HSE06 gives a Pt–As defect pair (Pt(Si)–As(Si)) in Si (charge 0, spin 1/2, about Cs symmetry, nucleus: Si with 4 Si at 2.35 to 2.36 Å, 3.85 Å from the atom with the most spin, mean of 2 alike) a net spin on the atom (in its Voronoi cell) of 0.043 electrons, a net s spin on the atom (in its PAW sphere) of 0.003 electrons, a net p spin on the atom (in its PAW sphere) of 0.009 electrons and a net d spin on the atom (in its PAW sphere) of 0.004 electrons.